DFT results

Within RPBE, beryllium at the coincidence-lattice interface between the (001) faces of Mo and TiN (one impurity atom per 0.79 nm², near-coincidence match of 8:9 surface cells, in-plane rotation 45°, misfit accommodated by straining TiN -0.7% and -0.7%) (remark: the same calculation in r2SCAN missed its lab check; an idealized interface, with no sites tried inside the TiN) is found to have a Rice-Wang change in cleavage work per impurity atom (negative when embrittling), impurity left on the TiN side of the cleaved interface of 3.23 eV.
Within RPBE, interstitial H at the coincidence interface of tetragonal MoSi2(110) with β-Si3N4(0001) (one impurity atom per 0.53 nm², near-coincidence match of 3:1 surface cells, in-plane rotation 29.9°, misfit accommodated by straining Si3N4 3.1% and 2.8%) (remark: the same calculation in r2SCAN missed its lab check; an idealized interface, with no sites tried inside the Si3N4; the fracture surfaces are metastable; holds only for this coverage, as the guest rebuilds the face; includes a transfer of charge that parted faces wouldn't have) is found to have a Rice-Wang change in cleavage work per impurity atom (negative when embrittling), impurity left on the Si3N4 side of the cleaved interface of -0.65 eV.
Within r2SCAN meta-GGA, Sn at the Σ3 (111)[1-10] symmetric tilt grain boundary in fcc Ir (one solute atom per 0.77 nm²) (remark: only its sign was checked against measurements) is found to have a ΔW_sep per solute atom (Rice-Wang), as-cleaved solute site, negative for embrittlement of -1.93 eV and a ΔW_sep per unit area, no solute redistribution after cleavage of -0.40 J/m².
Within RPBE, B solute atom at the [1-10]-axis Σ11 symmetric tilt CSL boundary on the (113) plane of fcc Au (area per solute atom of 0.71 nm²) (remark: only its sign in r2SCAN was checked against measurements) is found to have a change in Griffith work of interfacial separation per solute atom (Rice-Wang, negative if embrittling), solute at the energetically preferred site on either fracture surface of -0.48 eV.
Within RPBE, Co substituting for Al at the coincidence interface of NiAl(110) with Si-terminated 3C-SiC(111) (one solute atom per 1.16 nm², matched at 10:14 surface cells, rotated by 10.9°, SiC strained by 1.4% and -0.6%) (remark: the same calculation in r2SCAN missed its lab check; an idealized interface, with no sites tried inside the SiC; includes a transfer of charge that parted faces wouldn't have) is found to have a Rice-Wang change in cleavage work per impurity atom (negative when embrittling), impurity left on the SiC side of the cleaved interface of 1.16 eV.
Ti on the W site at the coincidence interface between tetragonal WSi2(110) and N-terminated TiN(111) (one impurity atom per 0.71 nm², near-coincidence match of 4:9 surface cells, in-plane rotation 0.2°, misfit accommodated by straining TiN 1.2% and 0.4%) was studied in r2SCAN meta-GGA (remark: this method missed its lab check; an idealized interface, with no sites tried inside the TiN; the fracture surfaces are metastable), where its Rice-Wang change in cleavage work per impurity atom (negative when embrittling), impurity left on the TiN side of the cleaved interface equals -1.58 eV and its W_sep(segregated) − W_sep(clean) per unit area, solute on the TiN fracture surface equals -0.36 J/m².
Within DFT (PBEsol), interstitial B at the coincidence interface of tetragonal MoSi2(110) with TiN(001) (one impurity atom per 1.06 nm², near-coincidence match of 6:12 surface cells, in-plane rotation 1.7°, misfit accommodated by straining TiN 2.7% and -3.8%) (remark: the same calculation in r2SCAN missed its lab check; an idealized interface, with no sites tried inside the TiN) is found to have a Rice-Wang change in cleavage work per impurity atom (negative when embrittling), impurity left on the TiN side of the cleaved interface of 2.49 eV.
interstitial O at the Σ9 (221)[1-10] symmetric tilt grain boundary in fluorite CoSi2 (one solute atom per 1.27 nm²) was studied in r2SCAN meta-GGA (remark: not checked against measurements), where its ΔW_sep per solute atom (Rice-Wang), as-cleaved solute site, negative for embrittlement equals -1.39 eV, its ΔW_sep per unit area, no solute redistribution after cleavage equals -0.18 J/m² and its free surface segregation energy of an interstitial solute relative to bulk CoSi2, solute left in place on cleaving (< 0 when bound) equals -2.57 eV.